At the DD-RSH-CAM level, a Si-for-Hf substitution in HfO₂ (space group Pca2₁, no. 29) (remark: this charge state isn't settled) shows a nearest-neighbour Si–O distance, charge state 0 of 1.74 Å, a distance of the Si atom from the lattice site, charge 0 of 0.26 Å, a nearest-neighbour Si–O distance, charge state -1 of 1.66 Å, a distance of the Si atom from the lattice site, charge -1 of 0.64 Å, a nearest-neighbour Si–O distance, charge state -2 of 1.73 Å and a distance of the Si atom from the lattice site, charge -2 of 0.52 Å.